DFT results

optB88-vdW//rev-vdW-DF2 run on CH₃OH* → CH₃O* + H* on Ru(0001) already carrying 5.9 × 10¹⁴ Cl adatoms/cm², 1.02 nm² cell (remark: not checked against measurements) finished: reaction energy E_rxn, non-interacting separate adsorbates = 0.09 eV
RPBE//rev-vdW-DF2 run on Mo(321) precovered with 7.2 C per nm², with adsorbed Mo(N(CH₃)₂)3, 1.67 nm² cell (remark: the same calculation in rev-vdW-DF2 missed its lab check on clean surfaces; the surface itself rearranges) finished: formation energy taking Mo(s), CH₄(g), NH₃(g) and H₂(g) as the reference states = 5.89 eV, change in adsorption energy relative to the clean surface (positive = weaker binding) = -0.63 eV
DFT-r2SCAN run on amorphous In-Ga oxide (In:Ga = 3:1), O atom (neighbours In at 2.14 Å (which has 4 O), In at 2.21 Å (6 O), In at 2.27 Å (5 O), In at 2.27 Å (6 O); 2.16 Å from the defect) at an O vacancy (charge +2; the missing O was bonded to 3 In and 1 Ga; nearest metals In at 2.1 Å, In at 2.2 Å, In at 2.6 Å, Ga at 2.6 Å and In at 3.6 Å) (remark: such values missed their lab check; a learned potential made the glass) finished: ¹⁷O QCC (C_Q) = 1.12 MHz, EFG asymmetry parameter η = 0.68
rev-vdW-DF2 run on ligand-elimination step Rh(CH₂CHCH₂)* + H* → Rh* + CH₃CHCH₂* on Rh(100) (remark: this method missed its lab check; the saddle is only one stage's, and another may be higher; DFT didn't follow the whole path) finished: activation energy relative to the separately adsorbed reactants = 0.70 eV
rev-vdW-DF2//r2SCAN+rVV10 run on clean Si₀.₇₅Ge₀.₂₅(001)-(2×1) surface, pseudomorphically strained to Si (−1.0% strain), reaction Sn (adatom) + Si (top layer) → Sn (top layer) + Si (adatom) (an adatom's exchange into the top layer), 2.36 nm² cell (remark: not checked against measurements; one random arrangement of the alloy) finished: net energy change on reaction, ΔE = 0.24 eV
DD-PBE0 on HSE06 geometries run on α-Al2O3 (R-3c), interstitial Ni, charge -1, spin 1/2, about C1 symmetry, nucleus: Ni with 3 O at 1.97 to 2.22 Å and 4 Al at 2.18 to 2.28 Å, part of the defect and with the most spin (remark: this charge is never the stable one) finished: ∫(ρ↑ − ρ↓) dV over the atom's Voronoi cell = 0.216 electrons
r2SCAN ΔSCF run on amorphous 4:1:1 indium-gallium-zinc oxide, In atom (neighbours O at 2.06, 2.10, 2.14, 2.19 and 2.45 Å; nearest metal In at 3.09 Å; 2.26 Å from the defect) at an O vacancy (charge +2; the missing O was bonded to 3 In; nearest metals In at 2.3 Å, In at 2.5 Å, In at 2.8 Å, In at 3.0 Å and In at 3.1 Å) (remark: not checked against measurements; a learned potential made the glass; without the cell's charged background, about 0.2 eV higher per unit of positive charge) finished: core-electron binding energy shift ΔCEBE of In 3d from the In mean in the defect-free film = 0.70 eV
PBEsol on r2SCAN geometries run on Ta-site Y in amorphous Ru₃₇Ta₃₇N₂₆, mean over sites (remark: not checked against measurements; a learned potential made the glass; only 2 sites gave a value) finished: substitution energy relative to bulk Y and bulk Ta = -0.02 eV
rev-vdW-DF2//r2SCAN+rVV10 run on amorphous SiO₂ slab carrying 4.1 F atoms per nm² of surface, etch step (*O)SiF3 + NF3(g) → *ONF2 + SiF4(g) (NF3 breaking the last Si-O back bond; once the site has reacted with 1 HF), at the Si that starts bonded to F at 1.56, F at 1.57, F at 1.57 and O at 1.61 Å, whose 1.61 Å bond breaks, 1.45 nm² cell (remark: not checked against measurements; one patch of a glass that a learned potential made; one site of one small amorphous model; the surface is metastable, as it has a lower form) finished: adsorption energy ΔE_ads of the unreacted species (more negative = more strongly bound) = -0.13 eV, overall reaction energy (isolated reactants to isolated products) = -0.19 eV, overall reaction energy at the best site identified (reactants and products both separated) = -0.37 eV, energy of the adsorbed products relative to the separated reactants = -0.42 eV
DFT-r2SCAN run on wurtzite AlN (#186), Ca(Al)-Hᵢ, net spin 1 μB at charge -1 and 0 μB at charge -2 (remark: one charge is never the lowest (negative U); the pair isn't bound at some charges) finished: ΔQ in the one-dimensional configuration coordinate diagram (-1/-2) = 1.52 amu^½ Å, largest shift in atomic position between the relaxed -1 and -2 charge states = 0.24 Å
DFT-HSE06 run on GaInO₄Zn (#10), Mg(Zn)-W(In), Ga and Zn ordered in rows, charge +1, spin 1, on the In site with 6 O at a mean 2.19 Å, about C1 symmetry, nucleus: W with 6 O at 2.02 to 2.12 Å, part of the defect and with the most spin (remark: sensitive to the k-mesh) finished: ∫(ρ↑ − ρ↓) dV over the atom's Voronoi cell = 1.537 electrons, Ns↑ − Ns↓ in the atom's PAW sphere = 0.112 electrons, Np↑ − Np↓ in the atom's PAW sphere = 0.004 electrons, d contribution to the site's PAW-sphere spin magnetisation = 1.454 electrons, f-electron spin density integrated over the atomic PAW sphere = 0.001 electrons
DFT-HSE06 run on HfO₄Zr (#7), Ga(Hf)-V(O), polar orthorhombic phase, Hf and Zr in alternate (001) planes, charge 0, spin 1/2, on the O site with 2 Hf and 1 Zr at a mean 2.11 Å, about C1 symmetry, nucleus: O with 1 Hf at 2.03 Å, 1 Ga at 2.05 Å and 1 Zr at 2.15 Å, 2.05 Å from the atom with the most spin (remark: this charge is never the stable one) finished: Np↑ − Np↓ in the atom's PAW sphere = 0.061 electrons
rev-vdW-DF2 run on pristine Ta(110), ordered monolayer of the carboxylic acid C13H23F3O2 (R-COOH → RCOO* + ½ H2, R = 12,12,12-trifluorododecyl), 3.72 molecules per nm², 2 per cell (remark: a carboxylate has bent over, and binds through its carbon too) finished: count of tail torsion angles in the gauche state = 0 per cell, mean number of surface anchoring bonds = 7.5 per molecule, bond length ⟨r(O_mol–Ta_surf)⟩ = 2.18 Å, bond length ⟨r(C_mol–Ta_surf)⟩ = 2.54 Å
LAK on r2SCAN geometries run on amorphous 1:3:6 indium-gallium-zinc oxide, O atom (neighbours Ga at 1.88 Å (which has 4 O), Ga at 1.90 Å (3 O), Ga at 1.94 Å (4 O); 3.78 Å from the defect) at an O vacancy holding one H (charge 0; as H on metal; the missing O was bonded to 1 Ga and 3 Zn; nearest metals Zn at 1.8 Å, Zn at 2.0 Å, Ga at 2.2 Å, Zn at 2.5 Å and Zn at 3.2 Å) (remark: not checked against measurements; a learned potential made the glass; this form is never the stable one in HSE06) finished: Fermi contact coupling A_iso of ¹⁷O = -149 MHz, principal value of A(¹⁷O) with the smallest magnitude = -134 MHz, intermediate-magnitude principal component of the oxygen-17 hyperfine interaction = -134 MHz, principal ¹⁷O HFCC (largest in magnitude) = -179 MHz
HISS run on interstitial H in amorphous Ga-Zn-O with an Ga/Zn atomic ratio of 2/1, 168-atom sample no. 7, Fermi level at the conduction band minimum, against ½H2 (remark: a learned potential made the glass; the activation energy is too high, to judge by measurements) finished: sum of the lowest formation energy and the long-range migration barrier, charge +1 = 1.13 eV
DFT-PBEsol run on Mg_3 cluster adsorbed on bare tetragonal W₂N(001) adopting the β-Mo₂N structure, lowest flat-lying form (remark: the surface is metastable, as it has a lower form) finished: shortest Mg-Mg internuclear distance in the cluster = 3.11 Å, nearest-neighbour distance to surface N = 2.13 Å, cluster net charge from Bader analysis = 3.23 e, Σm_Hirshfeld over the cluster atoms (spin only) = 0.0 μB, binding energy of the cluster to the surface, relative to the free cluster in the same frozen geometry (positive if bound) = 6.33 eV
HSE06 on r2SCAN geometries run on amorphous Ga-Zn oxide (Ga:Zn = 1:1), O atom (bonded to 3 Zn; 3.30 Å from the defect) at an O vacancy holding two H (charge +2; as one H on metal and a hydroxyl; the missing O was bonded to 1 Ga and 2 Zn; nearest metals Ga at 1.7 Å, Zn at 2.1 Å, Zn at 2.1 Å, Zn at 2.9 Å and Zn at 3.8 Å) (remark: such values missed their lab check; a learned potential made the glass) finished: ¹⁷O QCC (C_Q) = 5.82 MHz
ωB97X-D3(BJ) run on the gas-phase protolysis Rh(CH3O)2Cl + CH3OH → Rh(CH3O)3 + HCl finished: ΔSr(T = 298 K, P = 1 bar) = -33.5 J/(mol K), change in zero-point energy on reaction = -11.2 kJ/mol
r2SCAN+rVV10 run on solid ZnF₂ (P42/mnm), etch reaction ZnF2(s) + NMe3(g) → ZnF2(NMe3)(g) finished: ΔE_rxn per atom removed (overall reaction) = 1.70 eV
DFT-HSE06 run on tetragonal O₃SrTi, Tc(Ti) center, charge -1, spin 1, about C2h symmetry, nucleus: Ti with 6 O at 1.92 to 1.99 Å, 3.9 Å from the atom with the most spin, mean of 2 alike (remark: hardly checked against measurements for such a metal; some of the distortion may be the host's own) finished: ⁴⁷Ti isotropic hyperfine coupling constant = 1.28 MHz, ⁴⁷Ti anisotropic hyperfine coupling b (A∥ = a + 2b) = -0.14 MHz
transition-state theory with Eckart tunneling on PBE0-D3(BJ)//ωB97X-D3(BJ) run on the gas-phase silylation SiBr4 + SiHCl3 → SiBr3SiCl3 + HBr (remark: not checked against measurements) finished: log10 rate constant (cm3 molecule-1 s-1, 100 °C, high-P limit) = -49.5, log10 rate constant (cm3 molecule-1 s-1, 200 °C, high-P limit) = -42.1, log10 rate constant (cm3 molecule-1 s-1, 300 °C, high-P limit) = -37.3, log10 rate constant (cm3 molecule-1 s-1, 400 °C, high-P limit) = -33.9
r2SCAN on HSE06 geometries run on rutile (O₂Ti), Fe(Ti) center, charge -1, spin 5/2, about D2h symmetry, nucleus: Ti with 6 O at 1.92 to 2.00 Å, 2.96 Å from the atom with the most spin, mean of 2 alike (remark: not checked against measurements; the sign means little, as η is near 1) finished: quadrupole coupling constant eQV_zz/h for titanium-47 = 18.1 MHz
r2SCAN+rVV10//rev-vdW-DF2 run on overall reaction WCl₅(g) + (5/2) Al(CH₃)₃(g) → W(s) + (5/2) Al(CH₃)Cl₂(g) + (5/2) C₂H₆(g) (remark: this method missed its lab check, putting depositions too far uphill) finished: ZPE-uncorrected reaction energy (electronic energies only) = -6.56 eV, ΔG_rxn (200 °C, each gas at 1 bar) = -6.84 eV, ΔG_rxn (300 °C, each gas at 1 bar) = -6.93 eV, ΔG_rxn (400 °C, each gas at 1 bar) = -7.02 eV
transition-state theory on PBEsol run on Ga/Pd(111) (single adatom) (remark: the same calculation in r2SCAN+rVV10 missed its lab check on barriers) finished: site-to-site jump frequency per path along the easiest direction at 25 °C = 3.5e+09 s⁻¹, site-to-site jump frequency per path along the easiest direction at 100 °C = 1.3e+10 s⁻¹, site-to-site jump frequency per path along the easiest direction at 250 °C = 5.9e+10 s⁻¹